r2SCAN run on Ni6Pt in C2/m finished: shear modulus μ = 97.4 GPa, Young's modulus E = 254 GPa, transverse contraction ratio = 0.30, theoretical density = 11.4 g/cm3, bulk modulus B = 213 GPa, universal anisotropy factor AU = 0.76
r2SCAN run on Nb6PtAg in Pm-3 finished: shear modulus μ = 78.3 GPa, Young's modulus E = 207 GPa, transverse contraction ratio = 0.32, theoretical density = 10.2 g/cm3, bulk modulus B = 195 GPa, universal anisotropy factor AU = 0.82
r2SCAN run on K2SiO2(NH2)2 in P21/c finished: shear modulus μ = 19.1 GPa, Young's modulus E = 47.3 GPa, transverse contraction ratio = 0.24, theoretical density = 2.27 g/cm3, bulk modulus B = 29.7 GPa, universal anisotropy factor AU = 0.28
r2SCAN run on Ba6RhPtAu2 in R3 finished: shear modulus μ = 9.3 GPa, Young's modulus E = 24.8 GPa, transverse contraction ratio = 0.34, theoretical density = 6.19 g/cm3, bulk modulus B = 25.1 GPa, universal anisotropy factor AU = 0.19